MS0 run on Mg-Sc-Ru-Ga compound MgSc4RuGa2 (R-3m, rhombohedral) finished: near-Fermi-level density of states (DOS, window half-width ≈ 0.4 eV) = 0.427 states/eV per atom
DFT-LDA run on Sn5Ge8Si (Imm2, orthorhombic), aluminum substituting for germanium (Al_Ge) (site 6 of 8), 1-in-16 replacement finished: near-Fermi-level density of states (DOS, window half-width ≈ 0.4 eV) = 0.130 states/eV per atom
HSE run on palladium platinum antimonide PdPtSb2 (P-3m1, trigonal), silicon substituting for antimony (Si_Sb), 1-in-18 replacement finished: near-Fermi-level density of states (DOS, window half-width ≈ 0.4 eV) = 0.350 states/eV per atom
HSE run on Ba-Sr-Ag-Zn compound Ba3Sr3AgZn2 (P31m, trigonal), gallium substituting for zinc (Ga_Zn), 1-in-6 replacement finished: near-Fermi-level density of states (DOS, window half-width ≈ 0.4 eV) = 1.009 states/eV per atom
MGGAC run on copper chromium selenide CuCr5Se8 (I-4m2, tetragonal), zinc substituting for chromium (Zn_Cr) (4-fold site), 1-in-10 replacement finished: near-Fermi-level density of states (DOS, window half-width ≈ 0.4 eV) = 0.263 states/eV per atom, spin polarization near the Fermi level = 66.09 %, total spin moment m_s of the cell = 26.03 μ_B, maximum site-projected spin moment = 3.401 μ_B
r²SCAN run on Sr-Pd-Au-Ga compound Sr2Pd4AuGa3 (P-4m2, tetragonal) finished: near-Fermi-level density of states (DOS, window half-width ≈ 0.4 eV) = 0.432 states/eV per atom
r2SCAN+SOC run on Au-Ag-Cu-In compound AuAgCuIn3 (C2/m, monoclinic) finished: near-Fermi-level density of states (DOS, window half-width ≈ 0.4 eV) = 0.317 states/eV per atom
HSE run on vanadium hafnium tantalum carbide VHf2TaC4 (R-3m, rhombohedral), zirconium substituting for hafnium (Zr_Hf), 1-in-8 replacement finished: near-Fermi-level density of states (DOS, window half-width ≈ 0.4 eV) = 0.252 states/eV per atom
OFR2 run on Ta-W-Mo-Al compound TaWMo4Al2 (R-3m, rhombohedral) finished: near-Fermi-level density of states (DOS, window half-width ≈ 0.4 eV) = 0.957 states/eV per atom
rev-vdW-DF2 run on ZrRu35 (P-6m2) finished: near-Fermi-level density of states (DOS, window half-width ≈ 0.4 eV) = 0.841 states/eV per atom
r2SCAN+SOC run on magnesium silver fluoride MgAgF4 (P21/c, monoclinic), neutral magnesium vacancy (V_Mg), 24-atom supercell (remark: doubtful: the average over energy may be far from the value at the Fermi level itself, and can even change the other way) finished: near-Fermi-level density of states (DOS, window half-width ≈ 0.4 eV) = 0.331 states/eV per atom
HSE run on Pt16Au2Ag9 (C2/m), far pair finished: near-Fermi-level density of states (DOS, window half-width ≈ 0.4 eV) = 0.595 states/eV per atom
optB88-vdW run on Ta-Nb-Mo compound TaNb3Mo (P-1, triclinic), vanadium substituting for tantalum, 1-in-6 replacement finished: near-Fermi-level density of states (DOS, window half-width ≈ 0.4 eV) = 1.128 states/eV per atom
SCAN+rVV10 run on Al2Ga3N3SbAs (Cm, monoclinic) (remark: doubtful) finished: near-Fermi-level density of states (DOS, window half-width ≈ 0.4 eV) = 0.099 states/eV per atom
HISS run on U-Pt-Sn compound U3Pt3Sn4 (I-43d, cubic) (remark: not the ground state) finished: near-Fermi-level density of states (DOS, window half-width ≈ 0.4 eV) = 0.642 states/eV per atom, spin polarization near the Fermi level = -8.25 %, maximum site-projected spin moment = 2.009 μ_B
r2SCAN+rVV10 run on Y-Pt-Pd-Ga compound Y2Pt3PdGa4 (C222, orthorhombic), germanium substituting for gallium (Ge_Ga) (site 2 of 3), 1-in-12 replacement finished: near-Fermi-level density of states (DOS, window half-width ≈ 0.4 eV) = 0.477 states/eV per atom
r²SCAN run on MgFeRhPt (F-43m), Ag substituting for Rh, 1 in 8 finished: near-Fermi-level density of states (DOS, window half-width ≈ 0.4 eV) = 0.643 states/eV per atom, spin polarization near the Fermi level = -56.71 %, maximum site-projected spin moment = 3.513 μ_B
r²SCAN run on NiTbBC (P4/nmm, tetragonal), cobalt substituting for nickel (Co_Ni), 1-in-8 replacement finished: near-Fermi-level density of states (DOS, window half-width ≈ 0.4 eV) = 0.532 states/eV per atom, spin polarization near the Fermi level = -57.83 %, total spin moment m_s of the cell = 49.04 μ_B, maximum site-projected spin moment = 5.961 μ_B
HSE run on zirconium iridium phosphide ZrIr5P (P4/mmm, tetragonal) finished: near-Fermi-level density of states (DOS, window half-width ≈ 0.4 eV) = 0.358 states/eV per atom
AM05+SOC run on Ni-Ag compound Ni5Ag3 (Cmmm, orthorhombic) finished: near-Fermi-level density of states (DOS, window half-width ≈ 0.4 eV) = 1.507 states/eV per atom, maximum site-projected spin moment = 0.467 μ_B, max. abs. orbital moment on a single atom = 0.053 μ_B
HSE run on W5Ge4Si6 (I4mm, tetragonal), bismuth substituting for germanium (Bi_Ge) (site 3 of 4), 25% Bi substitution finished: near-Fermi-level density of states (DOS, window half-width ≈ 0.4 eV) = 0.323 states/eV per atom
MVS run on Rh-Pt-Pd compound RhPt8Pd2 (C2/m, monoclinic) finished: near-Fermi-level density of states (DOS, window half-width ≈ 0.4 eV) = 1.480 states/eV per atom
GGA-PBEsol run on MgAg2TeSe4 (Imma) finished: near-Fermi-level density of states (DOS, window half-width ≈ 0.4 eV) = 0.338 states/eV per atom
HSE run on B1 ScSe, lithium substituting for scandium (Li_Sc), 1-in-16 replacement finished: near-Fermi-level density of states (DOS, window half-width ≈ 0.4 eV) = 0.431 states/eV per atom